First-principles data

Formula	Symmetry	System	Functional	Remark	Result
GaAs	F-43m	interstitial Li at the Ga core of the perfect 60° dislocation, Burgers vector 1/2⟨110⟩, line along ⟨110⟩, glide plane (111), core structure: glide set, with a 5/7 ring and a single period, one defect per 16.0 Å of line	r2SCAN meta-GGA	this method missed its lab check in Si; includes the potential of a charged line, which depends on the cell	binding energy to the dislocation in charge state +1 (positive = attractive) 0.05 eV
silicon carbide	P6$_{3}$mc	Si substituting for C at an a-type threading edge dislocation (TED), 4H polytype, Burgers vector 1/3⟨11-20⟩, line along [0001], glide plane (1-100), lowest core structure found, one defect per 10.1 Å of line	r2SCAN meta-GGA	this method missed its lab check in Si; the clean core has a lower form, which was corrected for; may not be converged with the cell's size; a better reconstructed core would probably bind less	defect–dislocation binding energy at E$_{F}$ = E$_{V}$ + 0.69 eV, positive for attraction 5.84 eV; defect–dislocation binding energy at E$_{F}$ = E$_{V}$ + 1.38 eV, positive for attraction 5.67 eV
silicon	Fd$\bar{3}$m	Si-site Mo impurity at the 90-degree Shockley partial dislocation, Burgers vector 1/6⟨112⟩, line along ⟨110⟩, glide plane (111), core structure: glide set, with the single-period reconstruction, one defect per 15.4 Å of line	r2SCAN meta-GGA	this method missed its lab check	segregation energy from the bulk (charge state 0) to the dislocation core (charge state -1), Fermi level at mid-gap, sign chosen so that positive means attraction 1.07 eV; binding energy to the dislocation in charge state 0 (positive = attractive) 1.06 eV; binding energy to the dislocation in charge state -1 (positive = attractive) 1.50 eV
cadmium telluride	F$\bar{4}$3m	Cu on an interstitial site at the Cd core of the interstitial-type Frank partial dislocation, Burgers vector 1/3⟨111⟩, line along ⟨110⟩, fault plane (111), lowest core structure found, one defect per 18.5 Å of line	HSE06 on r2SCAN geometries	the same calculation in r2SCAN missed its lab check in Si; one charge is missing in this method; includes the potential of a charged line, which depends on the cell	defect–dislocation binding energy at E$_{F}$ = E$_{V}$ + 0.93 eV, positive for attraction 0.58 eV; defect–dislocation binding energy at E$_{F}$ = E$_{V}$ + 1.49 eV, positive for attraction 0.58 eV
AlSb	F-43m	interstitial Zn at the Al core of the 30° Shockley partial, Burgers vector 1/6⟨112⟩, line along ⟨110⟩, glide plane (111), core structure: glide set, with its core atoms paired along the line, one defect per 17.5 Å of line	dielectric-dependent r2SCAN hybrid on r2SCAN geometries	the same calculation in r2SCAN missed its lab check in Si	binding energy to the dislocation in charge state 0 (positive = attractive) 0.48 eV
molybdenum	Im$\bar{3}$m	Mo-site Ga impurity at the mixed dislocation (b = 1/2⟨111⟩, character angle 71°), Burgers vector 1/2⟨111⟩, line along ⟨111⟩, glide plane (110), one defect per 8.1 Å of line	r2SCAN on PBEsol geometries	this method missed its lab check in other metals	dislocation binding energy E$_{b}$ (E$_{b}$ > 0 means attraction) 0.70 eV
indium phosphide	F$\bar{4}$3m	Cu_i at the In-terminated core of the 90° Shockley partial, Burgers vector 1/6⟨112⟩, line along ⟨110⟩, glide plane (111), core structure: glide set, with the double-period reconstruction, one defect per 16.7 Å of line	HSE06 on r2SCAN geometries	the same calculation in r2SCAN missed its lab check in Si; includes the potential of a charged line, which depends on the cell	binding energy to the dislocation in charge state +1 (positive = attractive) 0.80 eV